Computed values

- Zr$_6$N$_5$ (C2/m, #12): r2SCAN density 7.06 g/cm³, energy above competing phases -1 meV/atom, cohesive energy 7.07 eV/atom, states at Fermi level 0.38 per eV per atom
- GeTe2 (P-3m1): optB86b-vdW formation energy 0.01 eV per atom
- tetragonal Fe3B (I-4): r2SCAN largest atomic moment 2.65 μB, magnetisation 2.16 T, lead of parallel spins over the best other order 126 meV per magnetic atom; vs experimental value: saturation magnetisation = 1.61 T (tetragonal, 298 K)
- ε-titanium monoxide: r2SCAN root-mean-square Fermi velocity 4.03 10⁵ m/s, plasma frequency along a 1.89 eV, plasma frequency along b 1.89 eV, plasma frequency along c 1.96 eV
- Nb2Se9 (P-1): AMSET without the carriers' screening of phonons (r2SCAN's bands fitted to HSE06's, with spin-orbit coupling) share of polar phonons in the pure crystal's scattering of holes at 600 K 98 %, ratio of the best axis's peak power factor with holes at 600 K by AMSET to the worst axis's at that doping 4.1, peak power factor with holes at 600 K by AMSET along the best axis 2.9 μW/(cm K²), conductivity with 10¹⁹ holes per cm³ at 600 K by AMSET 1 S/cm, mobility with 10¹⁹ holes per cm³ at 600 K by AMSET 1 cm²/(V s)
- thallium(III) arsenate (I4$_1$/a, #88): r2SCAN+rVV10 density 8.17 g/cm³, energy above competing phases -37 meV/atom, cohesive energy 3.96 eV/atom
- Os$_6$Pa$_2$B(331) slab (Fm$\bar{3}$m, #225): r2SCAN surface energy 2.83 J/m²
- Sn$_3$Sr$_{14}$As$_{12}$(10$\bar{1}$1) slab (R3, #146): r2SCAN+rVV10 surface energy 0.82 J/m²
- Co$_5$SiB$_2$ (I4/mcm, #140): PBEsol density 7.91 g/cm³, energy above competing phases 37 meV/atom, states at Fermi level 0.95 per eV per atom
- HfSiAs (P4/nmm, #129): the Boltzmann equation for a metal (r2SCAN, scaled by Ziman's formula, with PBEsol's spin-orbit correction) phonon-limited resistivity at 77 K by Ziman's formula in r2SCAN, with any correction for spin-orbit coupling 2.63 μΩ cm
- Sc$_3$Th$_5$ (Cmmm, #65): r2SCAN bulk modulus 53 GPa
- orthorhombic zinc silicon nitride: r2SCAN with the gap of HSE06, with independent particles highest principal refractive index at 633 nm 2.15
- W$_2$Y$_2$O$_7$ (C2/m, #12): Meep, on r2SCAN+U with the gap of HSE06 wire-grid extinction ratio at 365 nm 1.1 dB, wire-grid transmittance at 365 nm 94 %
- magnesite (magnesium carbonate) (R$\bar{3}$c, #167): HSE06 calculated band gap 7.19 eV
- VSbO5 (C2/c): r2SCAN+U (remark: without LO-TO splitting) highest zone-center phonon 966 cm⁻¹
- Ag$_3$Rb$_3$P$_2$ (R$\bar{3}$m, #166): AMSET without the carriers' screening of phonons (r2SCAN's bands fitted to HSE06's, with spin-orbit coupling) share of polar phonons in the pure crystal's scattering of holes at 600 K 95 %, ratio of the best axis's peak power factor with holes at 600 K by AMSET to the worst axis's at that doping 1.7, peak power factor with holes at 600 K by AMSET along the best axis 9.5 μW/(cm K²), conductivity with 10¹⁹ holes per cm³ at 600 K by AMSET 3 S/cm, mobility with 10¹⁹ holes per cm³ at 600 K by AMSET 2 cm²/(V s)